Calculated properties

Zr6ZnIn (P4/mmm) by DFT (r2SCAN) => energy of formation -0.2 eV/atom
ZnIn2SnSb4 (I-42m) by r2SCAN+rVV10 => energy of formation -0.1 eV/atom
Ca2ZnAl2 (C2/m) by DFT (r2SCAN) => energy of formation -0.3 eV/atom
PbCdZnF6 (P-31c) by DFT (r2SCAN) => energy of formation -2.5 eV/atom
BaSr2MoN4 (Pmn2_1) by DFT (r2SCAN) => energy of formation -1.0 eV/atom
BaAu6Ge2 (P4/mmm) by DFT (r2SCAN) => energy of formation -0.3 eV/atom
NiCu (Cm) by DFT (r2SCAN) => energy of formation 0.1 eV/atom
Ac2ZnCoO6 (R-3) by r2SCAN+U => energy of formation -2.6 eV/atom
Ba2SbAs (Cmcm) by r2SCAN+rVV10 => energy of formation -1.2 eV/atom
Cs2ScV3F12 (R-3m) by r2SCAN+U => energy of formation -3.4 eV/atom
Cu3P4S3I3 (Pnma) by r2SCAN+rVV10 => energy of formation -0.2 eV/atom
AgHgNiF6 (C2/c) by r2SCAN+U => energy of formation -1.7 eV/atom
FeV2O6 (C2/m) by r2SCAN+U => energy of formation -2.2 eV/atom; vs experiment: FeV2O6 (phase not stated): formation enthalpy = -1899 kJ/mol (298 K)
La6IrTe5 (C2/m) by r2SCAN+rVV10 => energy of formation -1.7 eV/atom
Bi2Sn4Se7 (C2/m) by r2SCAN+rVV10 => energy of formation -0.4 eV/atom
C19H11F3FeO4 (P-1) by r2SCAN+rVV10 => energy of formation -0.3 eV/atom
KCu6Cl12 (R-3) by r2SCAN+U+rVV10 => energy of formation -0.9 eV/atom
Pa3PuO8 (Pm-3m) by DFT (r2SCAN) => energy of formation -3.9 eV/atom
Na3SrEu2Bi3 (Amm2) by r2SCAN+rVV10 => energy of formation -0.9 eV/atom
CeHICl (P6_3mc) by r2SCAN+rVV10 => energy of formation -1.7 eV/atom
MnI2·2H2O (C2/m) by r2SCAN+U+rVV10 => energy of formation -1.0 eV/atom; vs experiment: MnI2(H2O)2 (phase not stated): formation enthalpy = -194.5 kcal/mol (298 K)
MoTeSe (P-6m2) by r2SCAN+rVV10 => energy of formation -0.5 eV/atom
Ag4ZnGa3 (Immm) by DFT (r2SCAN) => energy of formation 0.1 eV/atom
CeReB4 (Pbam) by DFT (r2SCAN) => energy of formation -0.6 eV/atom